DFT results

Formula; Space group; System; Functional; Remark; Result; measured
trigonal TaSi5C6; P3m1, no. 156; substitutional P impurity at the C site (site 1 of 6), 16.7% P; r2SCAN meta-GGA; doubtful: the average over energy may be far from the value at the Fermi level itself, and can even change the other way; D(E) averaged from about 0.4 eV below to about 0.4 eV above EF 0.155 states/eV per atom; -
tetragonal zirconium silicon sulfide; P4/nmm, no. 129; substitutional Se impurity at the S site, 1 in 8; r2SCAN meta-GGA; -; substitution energy E_sub 0.58 eV; -
anhydrite II (calcium sulfate); -; (100) surface, 10.5 Å film; DFT (PBEsol); -; surface energy per unit area 0.28 J m-2; -
TiVO4; Cmmm; (100) surface, 9.8 Å film; DFT (PBE); -; vacuum work function 5.92 eV; -
hexagonal Co-Cu compound CoCu; P-6m2, no. 187; (11-20) surface, 8.6 Å film; DFT (PBE); -; magnetization M 0.83 μ_B/atom; -
rhombohedral ordered PbSe0.5Te0.5; R-3m, no. 166; (11-20) surface, 4.5 Å film; DFT (PBE); -; VBM depth below vacuum 4.80 eV; -
wurtzite gallium nitride; -; substitutional Mn impurity at the Ga site, 1 in 18; DFT (PBEsol); -; "net magnetic moment of the simulation cell (spin only) 4 μ_B; largest on-site spin moment 3.456 μ_B"; -
orthorhombic palladium nickel germanide (PdNiGe2); Pmn21, no. 31; (100) surface, 7.1 Å film; DFT (PBE); -; surface energy per unit area 1.18 J m-2; -
zinc-blende aluminum nitride; -; (110) surface, 9.3 Å film; DFT (PBE); -; electron affinity χ 2.95 eV; AlN (P63mc): electron affinity 1.9 eV
CuPt-ordered In0.5Ga0.5Sb; -; (11-20) surface, 9.1 Å film; r2SCAN meta-GGA; -; surface energy per unit area 0.45 J m-2; -
orthorhombic strontium copper oxide (SrCuO2); Cmcm, no. 63; (001) surface, 8.0 Å film; DFT-LDA; -; VBM depth below vacuum 4.05 eV; -
monoclinic Zr-Nb compound ZrNb; P21/m, no. 11; (001) surface, 5.7 Å film; DFT (PBE); -; calculated E_gap 0.00 eV; -
Sb3GaSe4Te2; -; isolated sheet; DFT (PBEsol); -; "calculated energy gap between occupied and unoccupied states 0.077 eV; calculated largest energy gap near the Fermi level 0.267 eV"; -
tetragonal Ti2CO2; I-4m2, no. 119; (100) surface, 6.5 Å film; MACE-MPA-0 (machine-learned potential); -; surface energy per unit area 0.14 J m-2; -
SnS2; -; P substituting for S in a sheet, 1 in 24; DFT (PBEsol); -; "cell length a 3.662 Å; geometric thickness (center to center of the outermost atoms) 2.953 Å; mean distance between the dopant and its 3 nearest neighbours 2.563 Å; areal strain based on area per atom 0.968 %"; -
WC-type niobium nitride; -; (11-20) surface, 7.4 Å film; DFT (PBEsol); -; D(E) averaged from about 0.2 eV below to about 0.2 eV above EF 0.568 states/eV per atom; -
orthorhombic Rh-Cu-Ni compound RhCu2Ni; Pmm2, no. 25; -; DFT (PBE); -; "cell length a 2.620 Å; b lattice parameter 4.232 Å; unit-cell edge length c 4.453 Å; density ρ 9.710 g/cm3; average nearest-neighbor distance 2.560 Å; average bond length from Cu to its 12 closest atoms 2.596 Å"; -
Mn3Sn; -; (0001) film, about 8 Å thick; vdW-DF-C09; -; vacuum work function 4.39 eV; -
rhombohedral Ti4CN3; R-3m, no. 166; (11-20) surface, 7.5 Å film; DFT (PBEsol); -; surface energy per unit area 3.22 J m-2; -
hexagonal niobium hafnium telluride (NbHfTe4); P-6m2, no. 187; neutral Hf on the Nb site, 24-atom cell, from the pure elements; rev-vdW-DF2; -; defect formation enthalpy ΔHf -0.65 eV; -
orthorhombic titanium niobium silicide (TiNbSi4); F222, no. 22; (110) surface, 6.2 Å film; DFT (PBE); doubtful: it includes the strain energy of another functional's geometry; surface energy per unit area 2.50 J m-2; -
α-CdSO4; Pmn21; -; HSE06 hybrid DFT; -; calculated E_gap 5.00 eV; -
orthorhombic Ta-W-Mo compound TaWMo; Cmmm, no. 65; -; rSCAN; -; D(E) averaged from about 0.4 eV below to about 0.4 eV above EF 0.483 states/eV per atom; -
alpha-Ga4GeO8; C2/m, no. 12; neutral O vacancy (next to 1 Ga and 2 Ge), 26-atom cell; PBE0@PBE; -; "calculated largest energy gap near the Fermi level 4.244 eV; calculated energy gap between occupied and unoccupied states 4.244 eV"; -
monoclinic gallium aluminum nitride (GaAl2N3); Cm, no. 8; neutral N vacancy (site 2 of 6), 36-atom cell, from the pure elements; SevenNet-l3i5+D3(BJ) (machine-learned potential); -; defect formation enthalpy ΔHf 6.84 eV; -
InBNSb; P3m1; (11-20) surface, 5.4 Å film; rev-vdW-DF2; -; D(E) averaged from about 0.2 eV below to about 0.2 eV above EF 0.275 states/eV per atom; -
monoclinic ordered W0.5Mo0.5Se2; Cm, no. 8; isolated sheet, 1 layer; rev-vdW-DF2; -; electron affinity χ 3.93 eV; -
beta-gallium selenide; P63/mmc, no. 194; isolated sheet, 1 layer; rev-vdW-DF2; -; cleaving energy 0.24 J m-2; -
rhombohedral ordered KBa1.5Ca1.5; R3m, no. 160; -; DFT (PBE); -; ΔHf 0.13 eV/atom; -
rhombohedral Ni-Ag compound NiAg; R-3m, no. 166; (10-10) surface, 3.9 Å film; DFT-LDA; doubtful; D(E) averaged from about 0.2 eV below to about 0.2 eV above EF 1.564 states/eV per atom; -
hexagonal Sr-Au-Bi compound SrAuBi; P63/mmc, no. 194; (11-20) surface, 7.3 Å film; DFT (PBE); doubtful; vacuum work function 3.81 eV; -
hexagonal tantalum molybdenum carbide (TaMoC2); P-6m2, no. 187; -; r2SCAN meta-GGA; -; "cell length a 2.977 Å; unit-cell edge length c 5.697 Å; density ρ 11.43 g/cm3; average nearest-neighbor distance 2.215 Å; smallest interatomic separation 2.196 Å"; -